Calculations on a surface Ir atom (bonded to 9 Ir, and to Al of the adsorbate; 1.2 Å below the adsorbate-free surface's top heavy atom) beside reacted AlMe2(OiPr) (split into C4H10AlO (on Ir and O) and CH3 (on O)) on p(2×2)-O/Ir(111) (0.25 ML, fcc hollow) (coverage 0.98 per nm²) with RPBE ΔSCF on r2SCAN+rVV10 geometries (remark: its lab check passed, but had no case like this; other products may be lower) yield an Ir 4f7/2 core-electron binding energy (CEBE) from E_F on a scale anchored to one measured line of 60.12 eV and an Ir 4f7/2 binding energy shift relative to the substrate peak of -0.69 eV.